Computed values

At the harmonic transition-state theory on rev-vdW-DF2 level, the reaction Rh(hfac)(CO)2* → Rh(CO)2* + hfac* on Rh(111) precovered with 11.4 Al per nm² (1.57 nm² cell, hfac: hexafluoroacetylacetonate) (remark: this method missed its lab check on clean surfaces' barriers; the surface itself rearranges; it may split as it lands; the layer has a lower arrangement that the search missed; the search may have missed a lower arrangement of the layer; may be too fast, as any rise to the separated fragments isn't counted) shows a log₁₀ of the forward rate constant kf (s⁻¹) at 200 °C of 7.4, a log₁₀ of the forward rate constant kf (s⁻¹) at 300 °C of 8.4 and a log₁₀ of the forward rate constant kf (s⁻¹) at 400 °C of 9.1.
At the r2SCAN level, a free-standing 0.44 nm diameter [110] nanowire of Al3Os2 [I4/mmm] (5-atom Al3Os2 repeat unit, axial transport at 300 K) (remark: not checked against measurements; partly reconstructed from the ideal cut; magnetic here, unlike the bulk, perhaps spuriously) shows a ballistic Landauer conductance at μ − EF = -0.2 eV of 0.986 G₀, a ballistic Landauer conductance at μ − EF = -0.1 eV of 0.996 G₀, a ballistic Landauer conductance at μ − EF = +0.1 eV of 1.39 G₀ and a ballistic Landauer conductance at μ − EF = +0.2 eV of 1.76 G₀.
According to LAK on r2SCAN geometries, an O atom (bonded to 1 In and 2 Ga at 1.89 to 2.13 Å) in a-In-Ga-O (cation ratio In:Ga = 1:5) (pristine structure from quench run 7) (remark: such values missed their lab check; a learned potential made the glass) has a ¹⁷O QCC (C_Q) of 5.31 MHz.
At the rev-vdW-DF2//r2SCAN+rVV10 level, the reaction N-SiH2(NHtBu)* + NH2 → N-SiH(NHtBu)* + NH3 (hydrogen abstraction by a radical; following N-H* + SiH2(NHtBu)2 → N-SiH2(NHtBu)* + tBuNH2; the grafted Si is bonded to one NH of the surface) on β-phase Si3N4(0001) at coverages of 6.0 NH2 nm⁻² and 6.0 NH nm⁻² (cell area 1.50 nm²) (remark: not checked against measurements; no other adsorption site was searched) shows an energy change on reactant adsorption (adsorbed minus separated) of -0.30 eV.